DFT results

We ran BEEF-vdW on Fe5Ni6Al [Immm, #71] and found that its calculated band gap is 0.00 eV.